amorphous Si3N4 bearing fluorine and NH in a rearranged geometry, one impact of a neutral 5 eV O atom, normal incidence, b(H) = 1.77 Å and b(N) = 1.30 Å, with H 0.7 Å above the top and N at it, Ts = 0 K, depth counted from the highest atom of the host, positive below / r2SCAN molecular dynamics (remark: the total energy wasn't well conserved; one trajectory, not a mean; a learned potential made the glass) / ΔE_pot(t = 44.6 fs): 0.67 eV / ΔE_pot(t = 60.2 fs): 1.12 eV / ΔE_pot(t = 86.2 fs): 1.84 eV / ΔE_pot(t = 125.1 fs): 1.61 eV / ΔE_pot(t = 190.5 fs): 1.41 eV / ΔE_pot(t = 231.2 fs): 1.21 eV
clean Al(110) surface after addition of 4.4 F/nm², recoil ejection of F from the surface, one trajectory with 8.506 eV imparted along the outward normal to the topmost atom, F, held to the surface by 1 F-Al bond, 0.90 nm² surface cell at 0 K / r2SCAN molecular dynamics / ΔE_pot(t = 6.01 fs): 1.65 eV / ΔE_pot(t = 13.02 fs): 3.55 eV / ΔE_pot(t = 20.02 fs): 4.75 eV / ΔE_pot(t = 30.24 fs): 5.76 eV / ΔE_pot(t = 42.34 fs): 6.39 eV / ΔE_pot(t = 55.81 fs): 6.53 eV
(101) surface of α-cristobalite SiO2 bearing 4.9 single silanols per nm², with 0.6 HCl per nm² added, recoil ejection of SiCl from the surface, 41.5 eV center-of-mass recoil of SiCl along the outward normal, with its Si atom 3.51 Å below the highest atom and 3 Si-O bonds to the substrate, cell area 1.63 nm², T = 0 K, one trajectory / r2SCAN molecular dynamics / ΔE_pot(t = 39.09 fs): 17.84 eV / ΔE_pot(t = 45.03 fs): 19.19 eV / ΔE_pot(t = 52.24 fs): 20.60 eV / ΔE_pot(t = 58.61 fs): 21.59 eV / ΔE_pot(t = 66.24 fs): 22.57 eV / ΔE_pot(t = 72.92 fs): 23.33 eV
non-crystalline Al2O3 with F, in reconstructed form, one impact of a neutral 5 eV H atom, incident along the surface normal, aim point 0.1 Å from the topmost Al, trajectory 0.84 Å from F (1.3 Å above the top) and 0.10 Å from a top Al, T = 0 K, depth measured down from the topmost host atom (negative above) / r2SCAN molecular dynamics (remark: one trajectory, not a mean; a learned potential made the glass) / ΔE_pot(t = 12.2 fs): 1.87 eV / ΔE_pot(t = 14.7 fs): 0.57 eV / ΔE_pot(t = 19.2 fs): 0.58 eV / ΔE_pot(t = 23.8 fs): 0.98 eV / ΔE_pot(t = 26.1 fs): 0.50 eV / ΔE_pot(t = 30.5 fs): 0.23 eV
clean MgO(100) surface, one impact of a neutral 15 eV Ar atom, along the surface normal, projectile path 1.09 Å from O and 1.11 Å from Mg, each at the top of the surface, 0 K slab, depths from the highest atom of the host, negative above it / r2SCAN molecular dynamics (remark: the total energy wasn't well conserved; one trajectory, not a mean) / ΔE_pot(t = 74.7 fs): 11.40 eV / ΔE_pot(t = 104.7 fs): 7.20 eV / ΔE_pot(t = 122.7 fs): 4.21 eV / ΔE_pot(t = 136.8 fs): 5.38 eV / ΔE_pot(t = 151.4 fs): 6.08 eV / ΔE_pot(t = 166 fs): 5.09 eV
clean Mo(110), one impact of a neutral 25 eV He atom, 0° off normal, aimed 0.1 Å from the uppermost Mo, initial line of flight 0.10 Å from top Mo and 1.47 Å from Mo at depth 2.1 Å, T_sub = 0 K, depth w.r.t. the uppermost host atom (+ below, − above) / r2SCAN molecular dynamics (remark: one trajectory, not a mean) / ΔE_pot(t = 0.4 fs): 0.02 eV / ΔE_pot(t = 2.2 fs): 0.08 eV / ΔE_pot(t = 4.1 fs): 0.23 eV / ΔE_pot(t = 6 fs): 2.21 eV / ΔE_pot(t = 8.5 fs): 23.87 eV / ΔE_pot(t = 9.6 fs): 10.51 eV
clean Cu(111), one impact of a neutral 50 eV Ar atom, angle to normal: 30°, impact parameters: 0.44 Å and 1.77 Å (two top-layer Cu atoms), slab temperature: 0 K, depth origin: topmost host atom, positive downward / r2SCAN molecular dynamics (remark: one trajectory, not a mean) / ΔE_pot(t = 130.2 fs): 19.76 eV / ΔE_pot(t = 213.9 fs): 13.22 eV
clean Si(100)-p(2×2) (buckled dimers) + 0.8 HCl/nm², recoil ejection of H from the surface, 3.683 eV H recoil perpendicular to and away from the surface, site 0.49 Å below the outermost atom, 1 H–Si surface bond, cell area 1.18 nm², 0 K, one run / r2SCAN molecular dynamics / ΔE_pot(t = 2.14 fs): 1.10 eV / ΔE_pot(t = 4.97 fs): 2.48 eV / ΔE_pot(t = 9.22 fs): 3.10 eV / ΔE_pot(t = 15.28 fs): 3.36 eV
hydroxylated monoclinic HfO2(001), with 7.6 bridging OH per nm², then modified (OH replaced by Cl: 5.7 per nm²), recoil ejection of HfCl from the surface, kick along the outward normal to the group HfCl as a whole with ligands that it shared with its neighbours, which has 4 Hf-O, 1 Hf-Cl and 1 Cl-Hf bonds to the surface and whose Hf lies 2.52 Å below the highest atom, 1.06 nm² cell at 0 K, one trajectory after a recoil of 13.77 eV / r2SCAN molecular dynamics (remark: may be off, as the trajectory didn't conserve energy well) / ΔE_pot(t = 247.3 fs): 9.90 eV / ΔE_pot(t = 414.84 fs): 10.08 eV / ΔE_pot(t = 575.34 fs): 10.00 eV
clean W(110) surface after addition of 7.1 F/nm², recoil ejection of W from the surface, W kicked along the outward surface normal with 11.98 eV, bonded by 10 W-W and 2 W-F bonds, 1.55 Å beneath the topmost atom, 0.85 nm² supercell, T = 0 K, single trajectory / r2SCAN molecular dynamics / ΔE_pot(t = 15.68 fs): 1.65 eV / ΔE_pot(t = 33.09 fs): 3.47 eV / ΔE_pot(t = 51.88 fs): 5.50 eV / ΔE_pot(t = 74.77 fs): 6.56 eV / ΔE_pot(t = 97.65 fs): 7.59 eV / ΔE_pot(t = 127.07 fs): 9.14 eV
wurtzite-phase ZnO (10-10), bare prior to replacing O with 2 Cl (1.5 per square nanometre), recoil ejection of ZnCl from the surface, one trajectory at a recoil energy of 6.541 eV, collective outward-normal kick to ZnCl including bridging ligands, 2 Zn-O, 1 Zn-Cl and 2 Cl-Zn surface bonds, Zn 2.85 Å below the highest atom, 1.34 nm² cell, 0 K / r2SCAN molecular dynamics / ΔE_pot(t = 165.17 fs): 4.35 eV / ΔE_pot(t = 207.17 fs): 4.63 eV / ΔE_pot(t = 264.17 fs): 4.52 eV
GaN(0001), with three Cl for every four top Ga atoms, one impact of a neutral 50 eV Ar atom, incident along the normal, on a line that passes 1.65 Å from Cl 1.8 Å above the top and 1.91 Å from Cl 1.8 Å above the top, slab at 0 K, depths below the host's highest atom, negative above it / r2SCAN molecular dynamics (remark: the total energy wasn't well conserved; one trajectory, not a mean) / ΔE_pot(t = 664.4 fs): 18.13 eV